First-principles data

r2SCAN+rVV10 gives RuY2 (I4/mmm) a calculated layer band gap of 0.00 eV.
HSE06 gives CaSr3I8 (R-3m) a calculated layer band gap of 5.09 eV.
HSE06 predicts that MgV2Cl6 (C2/m) has a calculated layer band gap of 4.44 eV.
HSE06 predicts that NbScS4 (C2/m) has a calculated layer band gap of 0.56 eV.